First-principles data

r2SCAN meta-GGA run on Ni₄Pt₅, slab cut parallel to the (001) plane, t_film ≈ 8 Å, surface ∥ parent {210}_cubic finished: net spin moment = 0.57 μB/atom
HSE06 hybrid DFT run on Ru₃Cr (P6₃/mmc), (10-10)-oriented surface, 11.5 Å slab finished: calculated bandgap = 0.00 eV
DFT (PBEsol) run on Cr3MnGa2 (P4mm), Al substituting for Ga (next to 6 Cr, 4 Ga and 4 Mn), 1 in 8 finished: density of states N(E) averaged over approximately E_F ± 0.4 eV = 0.782 states/eV per atom
r2SCAN meta-GGA run on SnAuPd₄ (C2/m), (110)-oriented surface, 14.2 Å slab finished: work function = 4.68 eV
DFT (PBEsol) run on Ag4TeSeS4 (Cm) finished: enthalpy of formation = -0.03 eV/atom
DFT (PBEsol) run on SrCuO6I (P312), (11-20) surface, 5.1 Å film finished: net spin moment = 0.00 μB/atom
DFT (PBEsol) run on RhLaMgSi₂ (I-4m2), bismuth atom occupying a silicon lattice site, sublattice concentration 1/10 finished: substitution energy E_sub = 0.78 eV
rVV10 run on Pt₂RuSc₃, slab cut parallel to the (10-10) plane, roughly 12 Å in thickness, a {211} face of the cubic parent, outermost platinum substituted with palladium finished: density of states N(E) averaged over approximately E_F ± 0.2 eV = 0.544 states/eV per atom
HSE06+BSE run on GeC₇ (Cm) finished: RI at 589 nm (incl. excitons) = 2.648
HSE06 hybrid DFT run on Ga₄InAsSb₄ (Cm), (010)-oriented surface, 6.5 Å slab finished: calculated bandgap = 0.60 eV
optB88-vdW run on SrRuP (P4/nmm), neutral Ru interstitial, 24-atom cell, from the pure elements finished: formation energy E_f = 1.47 eV
LAK run on HgCdSSe (P3m1) finished: hole conductivity effective mass (directional harmonic mean) = 0.160 mₑ